Simulation summary

## TlSbTe2 [R-3m]
r2SCAN results
length of lattice vector a: 4.467 Å
lattice parameter c: 23.74 Å
calculated density: 7.060 g/cm^3
average distance from each atom to its closest neighbor: 3.178 Å
shortest bond length from Te to its first coordination sphere: 3.100 Å
distance from tellurium to the furthest atom in its first coordination sphere: 3.413 Å
experiment: a = 4.439, c = 23.2 Å (F5_1), density 7.26 g/cm³

## Pd7Sn3 [C2/m], +2% biaxial strain in the (001) plane
r2SCAN results
DOS near E_F (about ±0.2 eV): 0.407 states/eV per atom
E_strain: 6.417 meV per atom
mean biaxial stress (tension positive): 3.207 GPa

## Sn5SSe5Te4 [P3m1]
MN15-L results
DOS near E_F (about ±0.4 eV): 0.204 states/eV per atom

## CaIrO3 [P6322], pressurized to 2 GPa
PBEsol results
DOS near E_F (about ±0.2 eV): 0.537 states/eV per atom

## C18H14O2Se2 [P-1]
r²SCAN+D3(BJ) results
remark: doubtful
hole effective mass (harmonic mean over directions): 1.491 mₑ

## MgCd2Sn2S5 [R-3m]
HSE06 results
mean atomic volume: 21.5 Å³ per atom

## Mg2CdSn3O6 [Cm], strained +2.25% in shear between [100] and [010]
HSE06+D3 results
calculated VBM–CBM gap: 2.49 eV

## InRuGa [Cmcm]
PET-OMat-S (machine-learned potential) results
mean atomic volume: 17.2 Å³ per atom

## KSbTe2 [R3m], at the lattice parameters of RbSbTe2
PBEsol results
VRH shear modulus G: 13.26 GPa
isotropic Young's modulus in the Voigt–Reuss–Hill (VRH) scheme: 33.32 GPa
single-crystal elastic constant C11: 43.74 GPa
single-crystal elastic constant C12: 13.99 GPa
single-crystal elastic constant C13: 12.38 GPa

## double perovskite LiLa2NbO6, uniaxially strained by +1% along [001], zero transverse strain
PBEsol results
remark: doubtful
hole effective mass (harmonic mean over directions): 2.347 mₑ

## C4H4N8O2 [P21/c], uniaxially strained by +2.4% along [001]
r²SCAN+D3(BJ) results
average electron effective mass: 5.95 mₑ

## GaB2NSb2 [P3m1]
r2SCAN results
DOS near E_F (about ±0.2 eV): 0.073 states/eV per atom
VRH shear modulus G: 73.48 GPa
isotropic Young's modulus in the Voigt–Reuss–Hill (VRH) scheme: 178.4 GPa
single-crystal elastic constant C11: 212.1 GPa
single-crystal elastic constant C12: 58.34 GPa
single-crystal elastic constant C13: 35.30 GPa

## Cr2Pd3Pt3 [Fmmm]
r2SCAN results
remark: not the ground state
DOS near E_F (about ±0.4 eV): 1.220 states/eV per atom
highest spin moment of any atom: 3.411 μB

## TiCu4Cd [F-43m]
PBEsol results
ν_VRH: 0.294
longitudinal sound speed in the polycrystalline material: 5.296 km/s
isotropic aggregate V_S: 2.860 km/s
θ_D from the mean sound velocity: 400.9 K

## V2Fe [P-3m1], at the lattice parameters of V2Ru
PBEsol results
DOS near E_F (about ±0.2 eV): 1.212 states/eV per atom
average electron speed at the Fermi level: 2.618 10⁵ m/s
DOS spin polarization near E_F: 12.85 %
highest spin moment of any atom: 0.279 μB

## TaNb2C3 [Immm], pressurized to 3 GPa
PET-OMat-S (machine-learned potential) results
mean atomic volume: 11.3 Å³ per atom

## NaGaTe2 [P-4m2], -1% biaxial strain in the (001) plane
r2SCAN results
median energy of optical transitions: 4.720 eV
E_strain: 1.296 meV per atom
mean biaxial stress (tension positive): -0.560 GPa

## Ga6AlPSb6 [Imm2], -3% (001) biaxial strain
HSE06 results
mean atomic volume: 26.6 Å³ per atom

## In2SnS4 [Cmcm], at the lattice parameters of Sc2SnS4
HSE06 results
calculated direct band gap: 1.332 eV

## ZnSnO3 [Amm2]
r2SCAN results
average electron effective mass: 0.27 mₑ

## CH4N2Se [Pmc21]
HSE06+D3 results
mean atomic volume: 12.0 Å³ per atom

## Nb2Se9 [C2/c]
HSE06+D3 results
calculated VBM–CBM gap: 1.60 eV

## CBr4N2S3 [Pna21], pressurized to 2 GPa
r²SCAN+D3(BJ) results
average electron effective mass: 3.85 mₑ

## RuGe3O8 [Immm]
r2SCAN results
E_form: -1.69 eV/atom